Computed values

An I-on-Te substitution (ITe) (next to 6 Li and 3 Na) in NaLiTe in #189 (1 out of 9) was studied in DD-RSH-CAM (remark: doubtful), where its net magnetic moment of the simulation cell (spin only) equals 1 Bohr magnetons.

Within r²SCAN+D3(BJ), a Se-on-Sb substitution (SeSb) in SrCdSbBr in #166 (1 out of 8) (remark: doubtful: the moment doesn't fit the electron count, so bands are partly filled on this k-mesh) is found to have a net magnetic moment of the simulation cell (spin only) of 0.706 Bohr magnetons and a largest local magnetic moment (spin contribution) of 0.043 Bohr magnetons.

Within DFT (r2SCAN), neutral Li in an interstitial position (Li_{i}) in ordered Hf0.25Zr0.5Ti0.25O2 in #111 (24 atoms/cell) is found to have a net magnetic moment of the simulation cell (spin only) of 1 Bohr magnetons and a largest local magnetic moment (spin contribution) of 0.450 Bohr magnetons.

Within rVV10, a B-on-S substitution (BS) in SO3 in #14 (1 out of 8) is found to have a net magnetic moment of the simulation cell (spin only) of 3 Bohr magnetons and a largest local magnetic moment (spin contribution) of 0.951 Bohr magnetons.

Within r²SCAN+rVV10, Se substituting for Cl (6-fold site) in RbCl2 in I4/mmm (1 in 20) is found to have a net magnetic moment of the simulation cell (spin only) of 1 Bohr magnetons and a largest local magnetic moment (spin contribution) of 0.413 Bohr magnetons.

Within DFT (r2SCAN), a neutral vacant S site (VS) (site 3 of 3) in BeY3CrS7 in #173 (24 atoms/cell) (remark: not the ground state) is found to have a net magnetic moment of the simulation cell (spin only) of 8 Bohr magnetons and a largest local magnetic moment (spin contribution) of 3.508 Bohr magnetons.

Within r²SCAN+D3(BJ), a Ti-on-La substitution (TiLa) (site 1 of 2) in La2W2O9 in #2 (1 out of 4) is found to have a net magnetic moment of the simulation cell (spin only) of 1 Bohr magnetons and a largest local magnetic moment (spin contribution) of 0.679 Bohr magnetons.

An O-on-Cl substitution (OCl) in sylvite (KCl) (6.25% O-doped) was studied in DFT-PBEsol, where its net magnetic moment of the simulation cell (spin only) equals 1 Bohr magnetons and its largest local magnetic moment (spin contribution) equals 0.525 Bohr magnetons.

A Pb-on-In substitution (PbIn) (next to 1 As and 3 P) in In2Ga4PAs5 in #156 (1 out of 8) was studied in r²SCAN+rVV10 (remark: doubtful: the moment doesn't fit the electron count, so bands are partly filled on this k-mesh), where its net magnetic moment of the simulation cell (spin only) equals 0.556 Bohr magnetons and its largest local magnetic moment (spin contribution) equals 0.079 Bohr magnetons.

Within DFT-PBEsol, neutral Cu in an interstitial position (Cu_{i}) in La2BiFeO6 in #146 (30 atoms/cell) is found to have a net magnetic moment of the simulation cell (spin only) of 14 Bohr magnetons and a largest local magnetic moment (spin contribution) of 3.841 Bohr magnetons.

A Sn-on-La substitution (SnLa) (6-fold site) in La4Ti3O12 in #148 (1 out of 8) was studied in DFT (r2SCAN), where its net magnetic moment of the simulation cell (spin only) equals 1 Bohr magnetons and its largest local magnetic moment (spin contribution) equals 0.227 Bohr magnetons.

Within BEEF-vdW, F substituting for O in La4MnOS6 in P63mc (1 in 4) (remark: not the ground state) is found to have a net magnetic moment of the simulation cell (spin only) of 19 Bohr magnetons and a largest local magnetic moment (spin contribution) of 4.183 Bohr magnetons.

A neutral vacant La site (VLa) in LaLuAl2O6 in #44 (40 atoms/cell) was studied in DFT-PBEsol, where its net magnetic moment of the simulation cell (spin only) equals 2.998 Bohr magnetons and its largest local magnetic moment (spin contribution) equals 0.438 Bohr magnetons.

Within DFT (LDA), a P-on-C substitution (PC) in NaCN4H3O in #51 (1 out of 4) is found to have a net magnetic moment of the simulation cell (spin only) of 1 Bohr magnetons and a largest local magnetic moment (spin contribution) of 0.243 Bohr magnetons.

A neutral Ga antisite on the Se site (GaSe) (site 3 of 3) in ordered In0.75Ga0.25Te0.25Se0.75 in #31 (32 atoms/cell) was studied in r²SCAN+D3(BJ) (remark: doubtful: the moment doesn't fit the electron count, so bands are partly filled on this k-mesh), where its net magnetic moment of the simulation cell (spin only) equals 0.778 Bohr magnetons and its largest local magnetic moment (spin contribution) equals 0.159 Bohr magnetons.

Within EV93, a S-on-O substitution (SO) in SrB2MnO6 in #148 (1 out of 24) is found to have a net magnetic moment of the simulation cell (spin only) of 12 Bohr magnetons and a largest local magnetic moment (spin contribution) of 2.839 Bohr magnetons.

Within DFT-PBEsol, Mn substituting for Cu in Ba2ThCu2S5 in C2/m (1 in 6) (remark: doubtful: the moment doesn't fit the electron count, so bands are partly filled on this k-mesh) is found to have a net magnetic moment of the simulation cell (spin only) of 4.296 Bohr magnetons and a largest local magnetic moment (spin contribution) of 3.529 Bohr magnetons.

W substituting for In in CuInTe2 in I-42d (10% W) was studied in mBEEF, where its net magnetic moment of the simulation cell (spin only) equals 1 Bohr magnetons and its largest local magnetic moment (spin contribution) equals 0.752 Bohr magnetons.

A neutral vacant Sc site (VSc) (site 3 of 3) in Sc2GeO5 in #15 (48 atoms/cell) was studied in DFT (r2SCAN) (remark: doubtful: two programs disagree under PBEsol), where its net magnetic moment of the simulation cell (spin only) equals 3 Bohr magnetons.

Within DFT-PBEsol, a K-on-Ca substitution (KCa) (site 1 of 2) in Ca2RuAgO6 in #146 (1 out of 14) is found to have a net magnetic moment of the simulation cell (spin only) of 6 Bohr magnetons and a largest local magnetic moment (spin contribution) of 0.623 Bohr magnetons.

Within DFT-PBEsol, a neutral vacant Cd site (VCd) in CdInGaO4 in #8 (28 atoms/cell) is found to have a net magnetic moment of the simulation cell (spin only) of 2 Bohr magnetons and a largest local magnetic moment (spin contribution) of 0.286 Bohr magnetons.

Within r²SCAN+rVV10, neutral interstitial O (O_{i}) in IrMnO4 in #109 (24 atoms/cell) is found to have a net magnetic moment of the simulation cell (spin only) of 0.000 Bohr magnetons and a largest local magnetic moment (spin contribution) of 2.525 Bohr magnetons.

A Ti-on-Cr substitution (TiCr) in MgMnCr4Se8 in #119 (1 out of 8) was studied in DFT-PBEsol, where its net magnetic moment of the simulation cell (spin only) equals 30 Bohr magnetons and its largest local magnetic moment (spin contribution) equals 4.034 Bohr magnetons.

Within DFT-PBEsol, a Ta-on-Sn substitution (TaSn) in stannite Cu2CdSnSe4 (1 out of 4) (remark: doubtful) is found to have a net magnetic moment of the simulation cell (spin only) of 0.481 Bohr magnetons and a largest local magnetic moment (spin contribution) of 0.192 Bohr magnetons.

Neutral O in an interstitial position (O_{i}) in YPd3Se4 in #223 (32 atoms/cell) was studied in DFT (r2SCAN) (remark: doubtful: the moment doesn't fit the electron count, so bands are partly filled on this k-mesh), where its net magnetic moment of the simulation cell (spin only) equals 0.618 Bohr magnetons and its largest local magnetic moment (spin contribution) equals 0.556 Bohr magnetons.

Within DFT (LDA), a neutral Cl vacancy in Cs2LiTlCl6 in Fm-3m (30-atom cell) (remark: doubtful: the moment doesn't fit the electron count, so bands are partly filled on this k-mesh) is found to have a net magnetic moment of the simulation cell (spin only) of 0.776 Bohr magnetons and a largest local magnetic moment (spin contribution) of 0.249 Bohr magnetons.

A N-on-O substitution (NO) (6-fold site) in Ca6PtO8 in #225 (1 out of 32) was studied in DFT-PBEsol, where its net magnetic moment of the simulation cell (spin only) equals 0.999 Bohr magnetons and its largest local magnetic moment (spin contribution) equals 0.320 Bohr magnetons.

Ir substituting for Zn in LiNbO3-type ZnTiO3 in R3c (1 in 8) was studied in DFT-PBEsol, where its net magnetic moment of the simulation cell (spin only) equals 0.917 Bohr magnetons and its largest local magnetic moment (spin contribution) equals 0.101 Bohr magnetons.

A Be-on-Ge substitution (BeGe) in α-PbO2-type GeO2 in #60 (1 out of 16) was studied in DFT-PBEsol, where its net magnetic moment of the simulation cell (spin only) equals 2 Bohr magnetons and its largest local magnetic moment (spin contribution) equals 0.382 Bohr magnetons.

Within DFT-PBEsol, Sb substituting for S (site 1 of 2) in GaPO2S2 in P1 (1 in 12) is found to have a net magnetic moment of the simulation cell (spin only) of 1 Bohr magnetons and a largest local magnetic moment (spin contribution) of 0.302 Bohr magnetons.

A Ni-on-Cu substitution (NiCu) in Sr2CuCrO3S in #129 (12.5% Ni-doped) was studied in r²SCAN+rVV10, where its net magnetic moment of the simulation cell (spin only) equals 24.99 Bohr magnetons and its largest local magnetic moment (spin contribution) equals 2.433 Bohr magnetons.

A neutral vacant Sc site (VSc) (site 2 of 3) in Sc5AlN6 in #65 (24 atoms/cell) was studied in DFT (r2SCAN) (remark: doubtful: the moment doesn't fit the electron count, so bands are partly filled on this k-mesh), where its net magnetic moment of the simulation cell (spin only) equals 1.657 Bohr magnetons and its largest local magnetic moment (spin contribution) equals 0.322 Bohr magnetons.